First-principles data

At the r2SCAN meta-GGA level, Ti3Au2Al (space group P4/mmm, no. 123) shows a L* value of 77, a colour parameter a* of -1, a b* value of 0.00 and a C* of 1.
According to r2SCAN meta-GGA, Ca2Sc2Sn2O (space group I4/mmm, no. 139) has a volume-normalized absorption cross section of a small nanosphere in water (400–700 nm) of 15 μm²/μm³ and a volume-normalized absorption cross section of a small nanosphere in water (700–1350 nm) of 5.6 μm²/μm³.
At the r2SCAN+rVV10 shifted to the HSE06 gap level, K2SnAs2 (space group Ibam) shows a theoretical excess of the optical onset over the energy gap of 0.36 eV, an energy at which direct absorption first reaches 10 per micrometre of 2.41 eV, an α_dir(589 nm) of 1.7 per μm and a theoretical maximum power conversion efficiency of a 0.5 μm thick solar cell from direct absorption of 18.0 %.
At the r2SCAN meta-GGA level, Nb3V3Rh2 (space group Pmm2, no. 25) shows a niobium 4d occupation number per atom of 4.3, a centroid of the occupied Nb 4d PDOS (EF = 0) of -2.46 eV, a vanadium 3d occupation number per atom of 3.8, a centroid of the occupied V 3d PDOS (EF = 0) of -1.67 eV, a rhodium 4d occupation number per atom of 8.1 and a centroid of the occupied Rh 4d PDOS (EF = 0) of -3.48 eV.
At the r2SCAN shifted to the HSE06 gap level, Eu2GeRuO8 (space group P1, no. 1) shows a theoretical excess of the optical onset over the energy gap of 0.21 eV, an energy at which direct absorption first reaches 10 per micrometre of 2.42 eV, an α_dir(589 nm) of 0.00 per μm and a theoretical maximum power conversion efficiency of a 0.5 μm thick solar cell from direct absorption of 13.2 %.
According to r2SCAN meta-GGA, Nb4SiSe8 (space group R3m, no. 160) has a Si–Se nearest-neighbor distance of 2.35 Å and a Nb–Se nearest-neighbor distance of 2.51 Å.
At the r2SCAN meta-GGA level, YAgIn5 (space group P4/mmm) (remark: metallic, and in good metals electrons carry most of the heat) shows an electron thermal conductivity ke at 300 K (WF law) of 36 W/m·K, a K/G of 3.16, a longitudinal sound velocity of 3.35 km/s, a sound velocity vT (shear mode) of 1.58 km/s, a mean sound velocity vm of 1.78 km/s, a T_Debye of 182 K and a minimum lattice thermal conductivity of 0.43 W/m·K.
According to r2SCAN+U, monoclinic LiV2(PO4)3 has a mean Bader atomic volume of lithium of 3.2 Å3, a mean Bader atomic volume of vanadium of 6.8 Å3, a mean Bader atomic volume of phosphorus of 2.8 Å3 and a mean Bader atomic volume of oxygen of 15.2 Å3.
At the r2SCAN+rVV10 level, RbPaCl6 (space group R-3m) shows a mean net atomic charge of Rb from Bader analysis of 0.90 e, a mean net atomic charge of Pa from Bader analysis of 2.67 e and a mean net atomic charge of Cl from Bader analysis of -0.60 e.
At the r2SCAN meta-GGA level, Mg2Pd6Te (space group P-62m, no. 189) shows a modulus of rigidity of 36.5 GPa, a modulus of elasticity in tension of 99.9 GPa, a Poisson ratio of 0.37, a D_calc of 9.25 g/cm³, a bulk modulus B of 124 GPa and a universal anisotropy of 0.06.
At the r2SCAN meta-GGA level, devitrite (Na2Ca3Si6O16) shows a silicon 3p occupation number per atom of 0.9, a VBM-referenced center of mass of the occupied Si 3p partial DOS of -4.39 eV, an oxygen 2p occupation number per atom of 5.2 and a VBM-referenced center of mass of the occupied O 2p partial DOS of -2.50 eV.
At the r2SCAN meta-GGA level, Ni2Zn2Al (space group Imma, no. 74) shows a L* value of 75, a colour parameter a* of 3, a b* value of 11 and a C* of 11.
According to r2SCAN meta-GGA, Ca3IrAg2 (space group Cmmm) has an iridium 5d occupation number per atom of 8.8, a centroid of the occupied Ir 5d PDOS (EF = 0) of -1.75 eV, a silver 4d occupation number per atom of 9.9 and a centroid of the occupied Ag 4d PDOS (EF = 0) of -5.11 eV.
According to r2SCAN meta-GGA, Pd8SiP2 (space group C2/m) has a spectral width of the hyperbolic regime of 0.00 eV and an average interband ε₂ between 800 and 2500 nm of 28.
At the r2SCAN+rVV10 level, C16H15N3O (space group P-1, no. 2) shows a H–N nearest-neighbor distance of 1.01 Å, a C–H nearest-neighbor distance of 1.08 Å, a C–O nearest-neighbor distance of 1.25 Å, a C–N nearest-neighbor distance of 1.34 Å and a shortest C–C distance of 1.38 Å.
According to r2SCAN meta-GGA, WPd4 (space group R-3m, no. 166) has a mean net atomic charge of W from Bader analysis of 0.59 e and a mean net atomic charge of Pd from Bader analysis of -0.15 e.